DFT results

We ran r2SCAN+rVV10 on amorphous B59Al41 oxide (remark: a learned potential made the glass) and found that its mass density ρ_m is 2.414 g/cm3, its Young's modulus E is 78.8 GPa, its mean number of nearest neighbours around a cation is 3.69, its avg. bond length is 1.590 Å and its formation energy is -2.78 eV per atom.
When amorphous In₂O₃–Ga₂O₃–ZrO₂ (48.2 mol% In₂O₃, 33.6 mol% Ga₂O₃, 18.2 mol% ZrO₂) is calculated with DFT (r2SCAN) (remark: a learned potential made the glass), the static dielectric constant ε_0 is 15.3.
We ran r2SCAN+rVV10 on amorphous ZnO–Al₂O₃–GeO₂–In₂O₃ (62.3 mol% ZnO, 15 mol% Al₂O₃, 18 mol% GeO₂, 4.8 mol% In₂O₃) (remark: a learned potential made the glass) and found that its mass density ρ_m is 4.799 g/cm3, its Young's modulus E is 96.3 GPa, its mean number of nearest neighbours around a cation is 4.40, its avg. bond length is 1.924 Å and its formation energy is -2.06 eV per atom.
When amorphous Hf45Al26Zr22Ti7 oxide is calculated with r2SCAN with HSE06's shift (remark: a learned potential made the glass), the calculated optical band gap E_g from the Tauc plot is 4.35 eV and the refractive index at a wavelength of 633 nm is 2.072.
When amorphous La51Al33Hf16 oxynitride with 47% N is calculated with r2SCAN+rVV10 (remark: a learned potential made the glass), the mass density ρ_m is 6.063 g/cm3, the Young's modulus E is 95.4 GPa, the mean number of nearest neighbours around a cation is 5.31, the avg. bond length is 2.285 Å and the formation energy is -2.56 eV per atom.
We ran DFT (r2SCAN) on amorphous Sn46In27Al16Zn11 oxide (remark: a learned potential made the glass) and found that its static dielectric constant ε_0 is 14.9.
When amorphous Ta₂O₅–SrO (42.9 mol% Ta₂O₅, 57.1 mol% SrO) is calculated with r2SCAN with HSE06's shift (remark: a learned potential made the glass), the calculated optical band gap E_g from the Tauc plot is 5.04 eV and the refractive index at a wavelength of 633 nm is 1.928.
We ran r2SCAN+rVV10 on amorphous Zr66Ti34 oxide (remark: a learned potential made the glass) and found that its mass density ρ_m is 4.946 g/cm3, its Young's modulus E is 133 GPa, its mean number of nearest neighbours around a cation is 6.27, its avg. bond length is 2.071 Å and its formation energy is -3.54 eV per atom.
We ran r2SCAN with HSE06's shift on amorphous HfO₂-Sc₂O₃ (molar ratio 90.7:9.3) (remark: a learned potential made the glass) and found that its calculated optical band gap E_g from the Tauc plot is 5.60 eV and its refractive index at a wavelength of 633 nm is 2.078.
When amorphous Y44Hf36Al20 oxide is calculated with r2SCAN with HSE06's shift (remark: a learned potential made the glass), the calculated optical band gap E_g from the Tauc plot is 5.51 eV and the refractive index at a wavelength of 633 nm is 1.966.
When amorphous Se₅₈Ge₂₄As₁₀Ga₈ is calculated with r2SCAN+D3 (remark: a learned potential made the glass), the calculated E_g (without band tails) is 1.65 eV.
When amorphous Se₅₂As₃₉Te₉ is calculated with r2SCAN with HSE06's shift (remark: a learned potential made the glass; this method failed a lab check: Tauc gap, between like materials), the calculated optical band gap E_g from the Tauc plot is 1.35 eV.
When amorphous Sn71Ga15In14 oxide is calculated with r2SCAN+rVV10 (remark: a learned potential made the glass), the mass density ρ_m is 6.472 g/cm3, the Young's modulus E is 128 GPa, the mean number of nearest neighbours around a cation is 5.68, the avg. bond length is 2.062 Å and the formation energy is -1.78 eV per atom.
We ran DFT (r2SCAN) on amorphous Ge53Ti22Nb6Te19 oxide (remark: a learned potential made the glass) and found that its static dielectric constant ε_0 is 11.3.
We ran r2SCAN+rVV10 on amorphous HfO₂–Y₂O₃ (70.1 mol% HfO₂, 29.9 mol% Y₂O₃) (remark: a learned potential made the glass) and found that its mass density ρ_m is 7.632 g/cm3, its Young's modulus E is 129 GPa, its mean number of nearest neighbours around a cation is 6.46, its avg. bond length is 2.203 Å and its formation energy is -3.81 eV per atom.
When amorphous Si68Ca32 oxynitride with 60% N is calculated with DFT (r2SCAN) (remark: a learned potential made the glass), the static dielectric constant ε_0 is 10.1.